Within DFT-HSE06, the (010) surface of Ga3NAsSb (Imm2) (9.8 Å film) is found to have a calculated band gap of 0.0 eV.

Within r2SCAN+SOC, the (010) surface of Ag5SnSe6 (#12) (17.3 Å film) is found to have a calculated band gap of 0.0 eV.

The (110) surface of Y3Ag2Al (#123) (10.1 Å film) was studied in DFT-PBEsol, where its calculated band gap equals 0.0 eV.

Within DFT-HSE06, Zr2Ge (#139) is found to have a calculated band gap of 0.0 eV.

The (110) surface of Nb2Co3Cu (Ama2) (8.5 Å film) was studied in DFT-HSE06, where its calculated band gap equals 0.0 eV.

Within HSEsol, K3RbCd2Cl4Br4 (#38) is found to have a calculated band gap of 3.9 eV.

Co2NiGa3 (#164) was studied in DFT-HSE06, where its calculated band gap equals 0.0 eV.

Within vdW-DF-C09, As3S2 (C2/m) is found to have a calculated band gap of 0.0 eV.

BaCaZn (#129) was studied in DFT-HSE06, where its calculated band gap equals 0.0 eV.

Within DFT-HSE06, MgCd2Hf3N6 (#157) is found to have a calculated band gap of 2.9 eV.

CaBi2O4 (#12) was studied in DFT (LDA), where its calculated band gap equals 1.8 eV.

A sheet of ZrSHBr (R3m) (1 layer) was studied in HSEsol, where its calculated band gap equals 2.9 eV.

LaBiO2Te (Fmm2) was studied in DFT (LDA), where its calculated band gap equals 0.8 eV.

Within r2SCAN+SOC, BaCaSn (Pnma) is found to have a calculated band gap of 0.5 eV.

Within r2SCAN+D4, the (001) surface of Ag2In (#62) (13.2 Å film) is found to have a calculated band gap of 0.0 eV.

Within PBEsol+DMFT, Ti2W10Al3Cu (Fmm2) is found to have a calculated band gap of 0.0 eV.